Within PBE, HgBe3S4 in Cm, #8 is found to have an avg. NN distance at the Be site (4 neighbors) of 2.172 Å.